First-principles data

crystal & symmetry & functional & remark & ΔE$_{f}$ [eV atom⁻¹] \\
\hline
orthorhombic AgCuNa$_{4}$Cs$_{2}$O$_{4}$ & Cmmm, #65 & DFT (PBEsol) & doubtful: it relaxed to a cell whose proportions differ from the given one's by over 8% & -1.06 \\
rhombohedral Al$_{2}$In$_{3}$N$_{4}$As & R3m, #160 & DFT (r2SCAN) & - & -0.39 \\
trigonal Sn$_{6}$Cu$_{5}$Au & P$\bar{3}$m1, #164 & SCAN & - & -0.08 \\
orthorhombic AlScBa$_{3}$O$_{6}$ & Cmcm, #63 & SevenNet-0 (machine-learned potential) & - & -2.96 \\
Ti2W10AlCu3 & Fmm2 & hybrid DFT (HSE06) & - & 0.25 \\
monoclinic Cr$_{2}$RhRuP$_{4}$ & Pm, #6 & DFT (r2SCAN) & not the ground state; doubtful: it relaxed to a cell whose proportions differ from the given one's by over 8% & -0.61 \\
Y3RuAu2 & P4/mmm & vdW-DF2 & doubtful: it includes the strain energy of another functional's geometry & -0.79 \\
hexagonal TiHf$_{5}$Te$_{6}$ & P$\bar{6}$2m, #189 & r2SCAN-L & doubtful: it includes the strain energy of another functional's geometry & -0.68 \\
trigonal Ga$_{2}$Rh$_{2}$Ge & P$\bar{3}$m1, #164 & AM05 & doubtful: it includes the strain energy of another functional's geometry & -0.48 \\
tetragonal Cu$_{4}$ZrYSi$_{4}$ & P4/mmm, #123 & vdW-DF-cx & doubtful: it includes the strain energy of another functional's geometry & -0.56 \\
orthorhombic Zn$_{2}$Hg$_{3}$SeTe$_{4}$ & Imm2, #44 & r2SCAN+D4 & doubtful: it includes the strain energy of another functional's geometry & -0.34 \\
Hf3MnN & Cmcm & BEEF-vdW & doubtful: it includes the strain energy of another functional's geometry & -0.77 \\